Relaxed structures from a DFT study of SiH3CH3 adsorbed on Si-terminated tetragonal WSi2(112) precovered with 4.0 N(CH3)2 per nm²

They can include metastable forms and reference structures, such as a clean host or a free molecule. Learned potentials proposed many of the starting structures, and made any amorphous part.

A slab (C11H36N5Si61W24), relaxed in rev-vdW-DF2 with the first 48 atoms held:
137
Lattice="12.8777 0 0 -3.2607 9.6582 0 0 0 27.5" pbc="T T F"
Si 3.079 3.092 6
Si 9.518 3.092 6
Si -0.154 6.311 6
Si 6.285 6.311 6
Si 3.051 9.531 6
Si 9.49 9.531 6
Si 5.51 2.3 6.67
Si 11.949 2.3 6.67
Si 2.276 5.519 6.67
Si 8.715 5.519 6.67
Si -0.957 8.739 6.67
Si 5.482 8.739 6.67
W 1.479 1.485 7.322
W 7.918 1.485 7.322
W 4.685 4.705 7.322
W 11.124 4.705 7.322
W 1.451 7.924 7.322
W 7.89 7.924 7.322
Si 3.887 0.671 7.973
Si 10.326 0.671 7.973
Si 0.654 3.89 7.973
Si 7.093 3.89 7.973
Si 3.86 7.109 7.973
Si 10.299 7.109 7.973
Si 3.085 3.098 8.643
Si 9.524 3.098 8.643
Si -0.148 6.317 8.643
Si 6.29 6.317 8.643
Si 3.057 9.537 8.643
Si 9.496 9.537 8.643
W 5.493 2.283 9.294
W 11.932 2.283 9.294
W 2.26 5.503 9.294
W 8.699 5.503 9.294
W -0.973 8.722 9.294
W 5.465 8.722 9.294
Si 1.462 1.468 9.946
Si 7.901 1.468 9.946
Si 4.668 4.688 9.946
Si 11.107 4.688 9.946
Si 1.435 7.907 9.946
Si 7.874 7.907 9.946
Si 3.893 0.676 10.616
Si 10.332 0.676 10.616
Si 0.66 3.896 10.616
Si 7.099 3.896 10.616
Si 3.866 7.115 10.616
Si 10.304 7.115 10.616
W 3.077 3.098 11.246
W 9.523 3.097 11.265
W -0.148 6.314 11.255
W 6.284 6.319 11.272
W 3.055 9.529 11.256
W 9.495 9.535 11.261
Si 5.519 2.303 11.876
Si 11.94 2.3 11.879
Si 2.281 5.521 11.867
Si 8.71 5.523 11.891
Si -0.95 8.73 11.88
Si 5.475 8.748 11.886
Si 1.454 1.46 12.758
Si 7.886 1.45 12.824
Si 4.662 4.682 12.78
Si 11.105 4.679 12.77
Si 1.413 7.907 12.781
Si 7.877 7.898 12.788
W 3.909 0.706 13.137
W 7.102 3.902 13.15
W 10.325 7.128 13.147
W 10.358 0.694 13.164
W 0.674 3.908 13.163
W 3.881 7.138 13.17
Si 3.037 3.06 13.833
Si 9.485 3.047 13.864
Si -0.217 6.283 13.874
Si 6.29 6.27 13.878
Si 3.003 9.502 13.865
Si 9.478 9.474 13.863
Si 2.281 5.583 14.331
Si 12.103 2.253 14.51
Si 5.471 2.435 14.51
Si 8.915 5.433 14.53
Si 5.625 8.73 14.514
Si -0.926 8.882 14.492
N -0.676 2.186 16.245
N 5.279 2.569 16.236
N -0.776 8.682 16.226
H 1.295 9.104 16.223
H 8.882 1.225 16.293
N 8.871 5.435 16.284
N 5.391 8.784 16.252
H 11.154 0.365 16.448
H 3.44 1.531 16.366
H 6.993 3.774 16.4
H 0.443 3.963 16.369
H 7.78 7.245 16.379
H 10.094 3.729 16.512
H 4.91 6.741 16.496
H 10.12 8.06 16.523
H 0.875 7.446 16.738
C 0.558 8.511 16.783
C 8.377 0.425 16.855
H 7.288 0.645 16.854
H -1.538 6.83 16.946
H 3.595 7.862 16.933
C 4.087 2.182 16.97
C 0.116 3.132 17.009
C 6.15 3.427 17.014
C 8.12 6.426 17.031
C 4.696 7.718 16.953
C -1.764 7.918 16.963
C 11.72 1.083 17.058
C 9.552 4.468 17.122
H 3.504 3.079 17.259
H 1.018 2.643 17.432
H 5.599 4.319 17.38
H 12.567 0.552 17.534
H 2.407 5.429 17.515
H 7.222 5.982 17.507
H 8.845 3.924 17.78
H 10.294 4.967 17.778
H 8.735 6.865 17.839
H 0.577 8.828 17.842
H 8.732 0.448 17.902
H 11.059 1.45 17.867
H 4.356 1.642 17.898
H 6.544 2.893 17.901
H -0.471 3.545 17.851
H 5.015 7.691 18.012
H -1.79 8.246 18.02
Si 2.07 5.625 18.961
H 0.582 5.702 19.088
H 2.641 6.934 19.4
H 2.325 3.257 19.695
H 3.849 4.152 19.895
C 2.756 4.221 20.002
H 2.526 4.375 21.066

A slab (C11H36N5Si61W24), relaxed in rev-vdW-DF2 with the first 48 atoms held:
137
Lattice="12.8777 0 0 -3.2607 9.6582 0 0 0 27.5" pbc="T T F"
Si 3.079 3.092 6
Si 9.518 3.092 6
Si -0.154 6.311 6
Si 6.285 6.311 6
Si 3.051 9.531 6
Si 9.49 9.531 6
Si 5.51 2.3 6.67
Si 11.949 2.3 6.67
Si 2.276 5.519 6.67
Si 8.715 5.519 6.67
Si -0.957 8.739 6.67
Si 5.482 8.739 6.67
W 1.479 1.485 7.322
W 7.918 1.485 7.322
W 4.685 4.705 7.322
W 11.124 4.705 7.322
W 1.451 7.924 7.322
W 7.89 7.924 7.322
Si 3.887 0.671 7.973
Si 10.326 0.671 7.973
Si 0.654 3.89 7.973
Si 7.093 3.89 7.973
Si 3.86 7.109 7.973
Si 10.299 7.109 7.973
Si 3.085 3.098 8.643
Si 9.524 3.098 8.643
Si -0.148 6.317 8.643
Si 6.29 6.317 8.643
Si 3.057 9.537 8.643
Si 9.496 9.537 8.643
W 5.493 2.283 9.294
W 11.932 2.283 9.294
W 2.26 5.503 9.294
W 8.699 5.503 9.294
W -0.973 8.722 9.294
W 5.465 8.722 9.294
Si 1.462 1.468 9.946
Si 7.901 1.468 9.946
Si 4.668 4.688 9.946
Si 11.107 4.688 9.946
Si 1.435 7.907 9.946
Si 7.874 7.907 9.946
Si 3.893 0.676 10.616
Si 10.332 0.676 10.616
Si 0.66 3.896 10.616
Si 7.099 3.896 10.616
Si 3.866 7.115 10.616
Si 10.304 7.115 10.616
W 3.077 3.098 11.246
W 9.524 3.098 11.265
W -0.148 6.314 11.255
W 6.284 6.319 11.272
W 3.055 9.529 11.256
W 9.495 9.535 11.261
Si 5.519 2.303 11.876
Si 11.94 2.3 11.879
Si 2.28 5.522 11.868
Si 8.709 5.524 11.891
Si -0.95 8.731 11.88
Si 5.475 8.748 11.886
Si 1.454 1.46 12.759
Si 7.886 1.45 12.823
Si 4.662 4.682 12.78
Si 11.105 4.679 12.769
Si 1.413 7.906 12.782
Si 7.877 7.898 12.789
W 3.909 0.706 13.137
W 7.102 3.902 13.15
W 10.325 7.128 13.147
W 10.357 0.694 13.164
W 0.674 3.908 13.163
W 3.881 7.138 13.17
Si 3.038 3.059 13.833
Si 9.485 3.046 13.864
Si -0.216 6.283 13.873
Si 6.289 6.269 13.879
Si 3.004 9.502 13.865
Si 9.479 9.474 13.863
Si 2.284 5.579 14.332
Si 12.103 2.251 14.51
Si 5.472 2.434 14.511
Si 8.918 5.431 14.531
Si 5.626 8.729 14.514
Si -0.922 8.878 14.492
N -0.676 2.184 16.245
N 5.28 2.568 16.236
N -0.771 8.68 16.226
H 1.299 9.107 16.223
H 8.886 1.225 16.293
N 8.872 5.433 16.284
N 5.392 8.784 16.252
H 11.159 0.359 16.448
H 3.439 1.532 16.368
H 6.994 3.772 16.401
H 0.433 3.967 16.37
H 7.783 7.244 16.378
H 10.088 3.723 16.514
H 4.907 6.742 16.496
H 10.126 8.056 16.525
H 0.884 7.448 16.737
C 0.564 8.512 16.783
C 8.381 0.425 16.855
H 7.292 0.648 16.854
H -1.53 6.827 16.947
H 3.595 7.866 16.936
C 4.088 2.182 16.971
C 0.116 3.13 17.008
C 6.151 3.426 17.015
C 8.122 6.425 17.031
C 4.696 7.719 16.954
C -1.757 7.915 16.965
C 11.725 1.079 17.058
C 9.551 4.466 17.123
H 3.506 3.08 17.261
H 1.024 2.645 17.422
H 5.6 4.318 17.381
H 12.575 0.548 17.53
H 2.417 5.427 17.515
H 7.223 5.983 17.506
H 8.843 3.926 17.785
H 10.297 4.963 17.776
H 8.737 6.864 17.839
H 0.583 8.828 17.842
H 8.736 0.448 17.902
H 11.065 1.443 17.868
H 4.357 1.641 17.899
H 6.546 2.891 17.902
H -0.468 3.536 17.856
H 5.016 7.691 18.012
H -1.782 8.243 18.021
Si 2.061 5.623 18.957
H 0.574 5.731 19.062
H 2.654 6.917 19.412
H 2.257 3.246 19.68
H 3.794 4.109 19.913
C 2.702 4.2 20.001
H 2.456 4.351 21.062

A slab (C11H36N5Si61W24), relaxed in rev-vdW-DF2 with the first 48 atoms held:
137
Lattice="12.8777 0 0 -3.2607 9.6582 0 0 0 27.5" pbc="T T F"
Si 3.079 3.092 6
Si 9.518 3.092 6
Si -0.154 6.311 6
Si 6.285 6.311 6
Si 3.051 9.531 6
Si 9.49 9.531 6
Si 5.51 2.3 6.67
Si 11.949 2.3 6.67
Si 2.276 5.519 6.67
Si 8.715 5.519 6.67
Si -0.957 8.739 6.67
Si 5.482 8.739 6.67
W 1.479 1.485 7.322
W 7.918 1.485 7.322
W 4.685 4.705 7.322
W 11.124 4.705 7.322
W 1.451 7.924 7.322
W 7.89 7.924 7.322
Si 3.887 0.671 7.973
Si 10.326 0.671 7.973
Si 0.654 3.89 7.973
Si 7.093 3.89 7.973
Si 3.86 7.109 7.973
Si 10.299 7.109 7.973
Si 3.085 3.098 8.643
Si 9.524 3.098 8.643
Si -0.148 6.317 8.643
Si 6.29 6.317 8.643
Si 3.057 9.537 8.643
Si 9.496 9.537 8.643
W 5.493 2.283 9.294
W 11.932 2.283 9.294
W 2.26 5.503 9.294
W 8.699 5.503 9.294
W -0.973 8.722 9.294
W 5.465 8.722 9.294
Si 1.462 1.468 9.946
Si 7.901 1.468 9.946
Si 4.668 4.688 9.946
Si 11.107 4.688 9.946
Si 1.435 7.907 9.946
Si 7.874 7.907 9.946
Si 3.893 0.676 10.616
Si 10.332 0.676 10.616
Si 0.66 3.896 10.616
Si 7.099 3.896 10.616
Si 3.866 7.115 10.616
Si 10.304 7.115 10.616
W 3.05 9.537 11.246
W 3.085 3.095 11.255
W 9.517 3.1 11.272
W -0.149 6.316 11.261
W 6.288 6.31 11.256
W 9.496 9.536 11.265
Si 5.514 2.302 11.868
Si 11.943 2.304 11.891
Si 2.284 5.511 11.879
Si 8.707 5.529 11.886
Si -0.966 8.739 11.879
Si 5.493 8.741 11.877
Si 1.461 1.459 12.769
Si 7.894 1.464 12.78
Si 4.646 4.688 12.781
Si 11.111 4.679 12.786
Si 1.427 7.899 12.758
Si 7.858 7.889 12.826
W 0.681 3.909 13.147
W 3.882 7.146 13.136
W 3.908 0.689 13.164
W 10.336 0.683 13.15
W 7.114 3.918 13.168
W 10.33 7.133 13.165
Si 3.009 9.501 13.832
Si 9.523 3.05 13.877
Si 3.015 3.065 13.875
Si -0.168 6.254 13.862
Si 6.236 6.283 13.866
Si 9.457 9.484 13.864
Si 5.508 2.371 14.333
Si -0.722 2.21 14.53
Si 8.865 5.501 14.512
Si 2.301 5.672 14.489
Si -0.8 8.692 14.511
Si 5.432 8.889 14.515
N 2.451 5.478 16.223
H 4.515 5.931 16.223
N -0.698 8.616 16.245
N 5.247 9.024 16.24
N 12.116 2.215 16.284
N 8.628 5.543 16.25
H 8.814 7.647 16.301
H 10.255 0.522 16.398
H 3.717 0.712 16.375
H 11.023 4.023 16.38
H -1.777 6.812 16.44
H 3.38 8.038 16.382
H 0.464 0.511 16.51
H 8.189 3.49 16.483
H 0.474 4.845 16.523
H 4.119 4.268 16.744
C 3.785 5.328 16.783
C 7.959 4.459 16.948
H 6.854 4.58 16.935
C 8.325 6.833 16.858
H 7.232 7.031 16.855
C 9.418 0.179 17.022
C 11.365 3.204 17.032
H 1.703 3.625 16.953
C 1.469 4.711 16.964
C 4.059 8.652 16.989
C 0.102 9.551 17.016
C -0.077 1.25 17.121
C -1.21 7.525 17.055
H 3.511 9.557 17.32
H 8.898 1.071 17.428
H 10.469 2.759 17.509
H -0.378 6.983 17.546
H 0.984 9.047 17.459
H 5.659 2.278 17.686
H 2.769 0.324 17.844
H 12.097 0.706 17.783
H 0.667 1.751 17.774
H -0.897 3.645 17.839
H 3.794 5.651 17.841
H 8.677 6.86 17.907
H -1.877 7.906 17.852
H 4.33 8.078 17.895
H 6.56 9.268 17.884
H 8.288 4.431 18.003
H 1.441 5.045 18.019
H 3.627 2.572 18.974
Si 5.11 2.416 19.072
H 5.696 4.817 19.397
H 5.398 1.15 19.814
C 5.866 3.887 19.96
H 6.951 3.759 20.083
H 5.422 4.006 20.958

A slab (C11H36N5Si61W24), relaxed in rev-vdW-DF2 with the first 48 atoms held:
137
Lattice="12.8777 0 0 -3.2607 9.6582 0 0 0 27.5" pbc="T T F"
Si 3.079 3.092 6
Si 9.518 3.092 6
Si -0.154 6.311 6
Si 6.285 6.311 6
Si 3.051 9.531 6
Si 9.49 9.531 6
Si 5.51 2.3 6.67
Si 11.949 2.3 6.67
Si 2.276 5.519 6.67
Si 8.715 5.519 6.67
Si -0.957 8.739 6.67
Si 5.482 8.739 6.67
W 1.479 1.485 7.322
W 7.918 1.485 7.322
W 4.685 4.705 7.322
W 11.124 4.705 7.322
W 1.451 7.924 7.322
W 7.89 7.924 7.322
Si 3.887 0.671 7.973
Si 10.326 0.671 7.973
Si 0.654 3.89 7.973
Si 7.093 3.89 7.973
Si 3.86 7.109 7.973
Si 10.299 7.109 7.973
Si 3.085 3.098 8.643
Si 9.524 3.098 8.643
Si -0.148 6.317 8.643
Si 6.29 6.317 8.643
Si 3.057 9.537 8.643
Si 9.496 9.537 8.643
W 5.493 2.283 9.294
W 11.932 2.283 9.294
W 2.26 5.503 9.294
W 8.699 5.503 9.294
W -0.973 8.722 9.294
W 5.465 8.722 9.294
Si 1.462 1.468 9.946
Si 7.901 1.468 9.946
Si 4.668 4.688 9.946
Si 11.107 4.688 9.946
Si 1.435 7.907 9.946
Si 7.874 7.907 9.946
Si 3.893 0.676 10.616
Si 10.332 0.676 10.616
Si 0.66 3.896 10.616
Si 7.099 3.896 10.616
Si 3.866 7.115 10.616
Si 10.304 7.115 10.616
W 9.52 3.096 11.25
W 3.083 3.103 11.259
W -0.151 6.315 11.263
W 6.28 6.317 11.253
W 3.06 9.527 11.267
W 9.494 9.539 11.268
Si 5.518 2.291 11.889
Si 11.948 2.299 11.88
Si 2.274 5.525 11.868
Si 8.718 5.524 11.878
Si -0.955 8.733 11.89
Si 5.487 8.737 11.882
Si 4.669 4.698 12.733
Si 1.45 1.472 12.773
Si 7.882 1.465 12.794
Si 11.087 4.68 12.789
Si 1.415 7.92 12.779
Si 7.845 7.894 12.806
W 3.903 0.692 13.137
W 7.117 3.919 13.144
W 10.303 7.125 13.146
W 10.349 0.7 13.156
W 0.679 3.914 13.167
W 3.888 7.135 13.174
Si 3.043 3.066 13.848
Si 9.443 3.075 13.847
Si -0.243 6.323 13.878
Si 6.238 6.283 13.864
Si 2.991 9.534 13.884
Si 9.424 9.501 13.872
Si 2.214 5.649 14.321
Si 11.855 2.507 14.507
Si 5.403 2.57 14.507
Si 8.693 5.657 14.514
Si 5.465 8.903 14.508
Si -1.091 9.012 14.514
N 11.816 2.612 16.246
N 8.697 5.596 16.25
H 0.955 8.139 16.195
N 5.536 8.696 16.24
H 7.419 1.893 16.312
N 5.389 2.467 16.257
H 0.843 3.498 16.338
N -0.979 8.975 16.262
H 7.566 9.262 16.316
H 6.925 4.462 16.428
H 10.434 6.771 16.38
H 9.899 1.766 16.487
H 3.573 7.961 16.471
H 0.442 0.281 16.619
H 3.38 3.018 16.589
C 6.493 1.762 16.891
H 7.234 7.625 16.93
C 0.131 8.301 16.91
C 6.843 8.659 16.884
H 6.295 0.672 16.964
H 3.758 1.333 17.043
C 4.155 2.365 17.018
C -0.022 3.303 16.987
C 9.75 6.21 17.033
H 4.848 6.822 16.977
C 4.559 7.894 16.954
C 10.668 2.289 17.073
C 7.713 4.901 17.056
C -1.971 9.508 17.175
H -0.167 7.31 17.316
H -0.381 4.276 17.381
H 10.22 3.207 17.498
H 2.362 5.328 17.471
H 8.181 4.089 17.644
H 10.336 5.45 17.587
H 1.723 0.656 17.802
H 0.31 2.693 17.848
H 7.234 5.594 17.777
H 9.323 6.905 17.783
H 0.528 8.9 17.752
H 10.963 1.639 17.919
H 6.661 2.146 17.914
H -2.362 8.733 17.861
H 6.778 9.053 17.915
H 4.468 8.248 17.998
H 4.337 2.697 18.058
Si 2.731 5.469 18.915
H 4.213 5.32 19.037
H 2.358 6.849 19.354
H 2.122 3.169 19.66
H 0.769 4.296 19.917
C 1.861 4.189 19.978
H 2.155 4.301 21.032

A slab (C11H36N5Si61W24), relaxed in rev-vdW-DF2 with the first 48 atoms held:
137
Lattice="12.8777 0 0 -3.2607 9.6582 0 0 0 27.5" pbc="T T F"
Si 3.079 3.092 6
Si 9.518 3.092 6
Si -0.154 6.311 6
Si 6.285 6.311 6
Si 3.051 9.531 6
Si 9.49 9.531 6
Si 5.51 2.3 6.67
Si 11.949 2.3 6.67
Si 2.276 5.519 6.67
Si 8.715 5.519 6.67
Si -0.957 8.739 6.67
Si 5.482 8.739 6.67
W 1.479 1.485 7.322
W 7.918 1.485 7.322
W 4.685 4.705 7.322
W 11.124 4.705 7.322
W 1.451 7.924 7.322
W 7.89 7.924 7.322
Si 3.887 0.671 7.973
Si 10.326 0.671 7.973
Si 0.654 3.89 7.973
Si 7.093 3.89 7.973
Si 3.86 7.109 7.973
Si 10.299 7.109 7.973
Si 3.085 3.098 8.643
Si 9.524 3.098 8.643
Si -0.148 6.317 8.643
Si 6.29 6.317 8.643
Si 3.057 9.537 8.643
Si 9.496 9.537 8.643
W 5.493 2.283 9.294
W 11.932 2.283 9.294
W 2.26 5.503 9.294
W 8.699 5.503 9.294
W -0.973 8.722 9.294
W 5.465 8.722 9.294
Si 1.462 1.468 9.946
Si 7.901 1.468 9.946
Si 4.668 4.688 9.946
Si 11.107 4.688 9.946
Si 1.435 7.907 9.946
Si 7.874 7.907 9.946
Si 3.893 0.676 10.616
Si 10.332 0.676 10.616
Si 0.66 3.896 10.616
Si 7.099 3.896 10.616
Si 3.866 7.115 10.616
Si 10.304 7.115 10.616
W 3.078 3.097 11.247
W 9.524 3.097 11.265
W -0.148 6.314 11.255
W 6.284 6.319 11.272
W 3.055 9.529 11.256
W 9.495 9.536 11.262
Si 5.519 2.303 11.876
Si 11.94 2.3 11.878
Si 2.281 5.521 11.867
Si 8.71 5.524 11.89
Si -0.95 8.73 11.88
Si 5.474 8.748 11.886
Si 7.886 1.45 12.825
Si 1.455 1.461 12.759
Si 4.661 4.682 12.782
Si 11.105 4.678 12.77
Si 1.413 7.906 12.781
Si 7.877 7.899 12.788
W 3.909 0.705 13.138
W 7.103 3.902 13.149
W 10.324 7.128 13.146
W 10.358 0.695 13.165
W 0.675 3.909 13.162
W 3.881 7.138 13.169
Si 3.038 3.059 13.836
Si 9.484 3.048 13.864
Si -0.217 6.285 13.874
Si 6.29 6.27 13.878
Si 3.003 9.501 13.865
Si 9.477 9.475 13.864
Si 2.28 5.585 14.331
Si 12.095 2.262 14.507
Si 5.477 2.431 14.511
Si 8.914 5.436 14.53
Si 5.625 8.729 14.514
Si -0.933 8.886 14.493
N -0.683 2.207 16.242
N 5.298 2.557 16.236
N -0.791 8.689 16.228
H 1.301 8.992 16.211
H 8.818 1.231 16.283
H 0.506 3.94 16.344
N 8.876 5.44 16.284
N 5.389 8.783 16.251
H 3.481 1.485 16.38
H 7.006 3.769 16.391
H 7.778 7.245 16.383
H 11.1 0.416 16.459
H 10.105 3.739 16.508
H 4.976 6.727 16.509
H 10.075 8.173 16.537
H 0.789 7.37 16.761
C 0.533 8.452 16.784
C 8.34 0.417 16.85
H 7.245 0.605 16.852
C 4.134 2.126 16.987
C 0.134 3.138 16.997
C 6.182 3.4 17.017
C 8.122 6.426 17.034
H -1.644 6.888 16.972
C 4.737 7.699 16.966
H 3.631 7.808 16.96
C -1.815 7.986 16.976
C 11.665 1.137 17.067
C 9.56 4.474 17.119
H 3.542 3.003 17.321
H 1.006 2.624 17.45
H 5.635 4.275 17.424
H 7.228 5.977 17.51
H 12.487 0.598 17.579
H 2.383 5.289 17.603
H 10.991 1.538 17.849
H -0.451 3.597 17.818
H 8.855 3.925 17.776
H 10.3 4.974 17.777
H 8.737 6.866 17.841
H 0.576 8.786 17.837
H 8.698 0.456 17.895
H 4.436 1.561 17.89
H 6.604 2.844 17.878
H 5.075 7.685 18.018
H -1.823 8.33 18.027
Si 2.648 5.484 19.064
H 4.128 5.534 19.264
H 2.076 6.803 19.47
H 2.312 3.121 19.783
H 0.812 4.059 19.973
C 1.905 4.096 20.088
H 2.131 4.241 21.154

A slab (C10H30N5Si60W24), relaxed in rev-vdW-DF2 with the first 48 atoms held:
129
Lattice="12.8777 0 0 -3.2607 9.6582 0 0 0 27.5" pbc="T T F"
Si 3.079 3.092 6
Si 9.518 3.092 6
Si -0.154 6.311 6
Si 6.285 6.311 6
Si 3.051 9.531 6
Si 9.49 9.531 6
Si 5.51 2.3 6.67
Si 11.949 2.3 6.67
Si 2.276 5.519 6.67
Si 8.715 5.519 6.67
Si -0.957 8.739 6.67
Si 5.482 8.739 6.67
W 1.479 1.485 7.322
W 7.918 1.485 7.322
W 4.685 4.705 7.322
W 11.124 4.705 7.322
W 1.451 7.924 7.322
W 7.89 7.924 7.322
Si 3.887 0.671 7.973
Si 10.326 0.671 7.973
Si 0.654 3.89 7.973
Si 7.093 3.89 7.973
Si 3.86 7.109 7.973
Si 10.299 7.109 7.973
Si 3.085 3.098 8.643
Si 9.524 3.098 8.643
Si -0.148 6.317 8.643
Si 6.29 6.317 8.643
Si 3.057 9.537 8.643
Si 9.496 9.537 8.643
W 5.493 2.283 9.294
W 11.932 2.283 9.294
W 2.26 5.503 9.294
W 8.699 5.503 9.294
W -0.973 8.722 9.294
W 5.465 8.722 9.294
Si 1.462 1.468 9.946
Si 7.901 1.468 9.946
Si 4.668 4.688 9.946
Si 11.107 4.688 9.946
Si 1.435 7.907 9.946
Si 7.874 7.907 9.946
Si 3.893 0.676 10.616
Si 10.332 0.676 10.616
Si 0.66 3.896 10.616
Si 7.099 3.896 10.616
Si 3.866 7.115 10.616
Si 10.304 7.115 10.616
W 3.078 3.097 11.246
W 9.524 3.097 11.266
W -0.148 6.314 11.255
W 6.284 6.32 11.272
W 3.055 9.529 11.255
W 9.495 9.536 11.262
Si 5.52 2.302 11.877
Si 11.939 2.3 11.88
Si 2.281 5.521 11.867
Si 8.71 5.523 11.89
Si -0.95 8.73 11.88
Si 5.474 8.749 11.888
Si 7.885 1.45 12.827
Si 1.455 1.461 12.758
Si 4.661 4.682 12.781
Si 11.105 4.678 12.77
Si 1.413 7.907 12.78
Si 7.878 7.899 12.786
W 3.909 0.705 13.138
W 7.103 3.903 13.149
W 10.324 7.128 13.145
W 10.358 0.694 13.17
W 0.676 3.909 13.161
W 3.879 7.137 13.167
Si 3.038 3.06 13.834
Si 9.483 3.047 13.865
Si -0.219 6.286 13.873
Si 6.291 6.27 13.877
Si 3.002 9.501 13.864
Si 9.476 9.475 13.865
Si 2.273 5.591 14.33
Si 12.099 2.269 14.514
Si 5.472 2.439 14.511
Si 8.92 5.434 14.528
Si 5.629 8.716 14.519
Si -0.941 8.895 14.492
N -0.676 2.214 16.248
N 5.295 2.569 16.236
N -0.805 8.704 16.227
H 1.292 8.956 16.206
H 8.762 1.203 16.294
N 8.888 5.443 16.281
N 5.375 8.752 16.256
H 3.473 1.507 16.382
H 7.005 3.78 16.386
H 0.57 3.907 16.357
H 7.788 7.246 16.382
H 11.052 0.458 16.458
H 10.125 3.748 16.503
H 4.994 6.689 16.499
H 10.046 8.256 16.544
H 0.744 7.354 16.781
C 0.513 8.442 16.788
C 8.298 0.379 16.857
H 7.2 0.547 16.854
H 3.626 7.741 16.945
C 4.14 2.128 16.995
C 0.156 3.129 17.012
C 6.19 3.399 17.017
C 8.133 6.427 17.032
H -1.715 6.942 16.996
C 4.734 7.652 16.959
C -1.85 8.044 16.985
C 11.613 1.175 17.074
C 9.57 4.474 17.116
H 3.563 3.001 17.364
H 5.647 4.266 17.446
H 0.997 2.59 17.491
H 7.24 5.976 17.509
H 12.4 0.626 17.626
H 10.922 1.609 17.823
H -0.431 3.619 17.813
H 8.864 3.917 17.763
H 10.301 4.975 17.783
H 8.748 6.867 17.84
H 0.563 8.792 17.834
H 8.651 0.422 17.904
H 4.451 1.539 17.878
H 6.625 2.831 17.863
H 5.062 7.638 18.015
H -1.847 8.403 18.031
